Calculated properties

Compound; System; Theory; Remark; log10(k_des/s⁻¹) at 200 °C; log10(k_des/s⁻¹) at 300 °C; log10(k_des/s⁻¹) at 400 °C
adsorbed SiI4 on Si-terminated C54-TiSi2(111); -; detailed balance with unit sticking on r²SCAN+rVV10//rev-vdW-DF2; the same calculation in rev-vdW-DF2 missed its lab check on binding energies; 9.8; 11.0; 11.8
SiH2Cl2/NiSi(111) with mixed Ni/Si termination; -; detailed balance with unit sticking on rev-vdW-DF2; this method missed its lab check on binding energies; 12.0; 12.5; 12.9
AlF3 adsorbed on Mo(321); -; detailed balance with unit sticking on RPBE//rev-vdW-DF2; the same calculation in rev-vdW-DF2 missed its lab check on binding energies; -3.7; -0.2; 2.2
Al(dmap)(CH3)2 adsorbed on Al/Ni-terminated NiAl(110); dmap: 1-dimethylamino-2-propoxide; detailed balance with unit sticking on rev-vdW-DF2; this method missed its lab check on binding energies; 3.8; 6.3; 8.0
CH2CO/Ru(0001) adsorption system; -; detailed balance with unit sticking on optB88-vdW//rev-vdW-DF2; the same calculation in rev-vdW-DF2 missed its lab check on binding energies; -2.9; 0.7; 3.2
SiO/Rh(211) adsorption system; -; detailed balance with unit sticking on RPBE//rev-vdW-DF2; the same calculation in rev-vdW-DF2 missed its lab check on binding energies; -17.6; -11.6; -7.5
adsorbed CH3CHNCH3 on Sc–Si-terminated ScSi(010) (lattice constants ordered c < a < b); -; detailed balance with unit sticking on RPBE//rev-vdW-DF2; "the same calculation in rev-vdW-DF2 missed its lab check on binding energies; the program warned about an electronic state"; 10.2; 11.5; 12.3
BCl3 adsorbed on Ir(111); -; detailed balance with unit sticking on optB88-vdW//rev-vdW-DF2; the same calculation in rev-vdW-DF2 missed its lab check on binding energies; 4.2; 6.3; 7.8
adsorbed SiH3CH2CHCH2 on Si-terminated CoSi2(111); -; detailed balance with unit sticking on optB88-vdW//rev-vdW-DF2; the same calculation in rev-vdW-DF2 missed its lab check on binding energies; 12.1; 13.1; 13.8
CH3C(CH2)NC(CH3)NC(CH3)CH3* on the Ni-terminated δ-Ni2Si(100) surface (axes b < a < c); -; detailed balance with unit sticking on optB88-vdW//rev-vdW-DF2; the same calculation in rev-vdW-DF2 missed its lab check on binding energies; -8.6; -3.4; 0.2
C2H6 adsorbed on Si-terminated ZrSi2(021) (axes c < a < b); -; detailed balance with unit sticking on r²SCAN+rVV10//rev-vdW-DF2; the same calculation in rev-vdW-DF2 missed its lab check on binding energies; 11.9; 12.1; 12.2
HfBr4 adsorbed on Si-terminated HfSi(210) (axes b < c < a); -; detailed balance with unit sticking on rev-vdW-DF2; this method missed its lab check on binding energies; -11.3; -6.2; -2.8
Al(CH3)2Br/Al3Sc(111) with mixed Al/Sc termination; -; detailed balance with unit sticking on optB88-vdW//rev-vdW-DF2; "the same calculation in rev-vdW-DF2 missed its lab check on binding energies; some starts fell apart, so it may be short-lived"; 2.0; 4.6; 6.5
CH3CH2CH2CH3/θ-CuAl2(001) (Al-terminated); -; detailed balance with unit sticking on r²SCAN+rVV10//rev-vdW-DF2; the same calculation in rev-vdW-DF2 missed its lab check on binding energies; 12.1; 12.6; 12.9
MoOI2 adsorbed on Si-terminated hexagonal MoSi2(10-11); -; detailed balance with unit sticking on RPBE//rev-vdW-DF2; the same calculation in rev-vdW-DF2 missed its lab check on binding energies; -10.5; -5.3; -1.7
Al(EtCp)I2 adsorbed on Al/Ir-terminated IrAl(110); -; detailed balance with unit sticking on RPBE//rev-vdW-DF2; the same calculation in rev-vdW-DF2 missed its lab check on binding energies; 3.8; 6.5; 8.4